{"formula": "TiPdNiSn", "sg": "F-43m", "case": "(110) surface, 6.6 Å film", "xc": "DFT-r2SCAN", "density of electronic states g(E) within roughly 0.2 eV on either side of the Fermi level [states/eV per atom]": 0.884}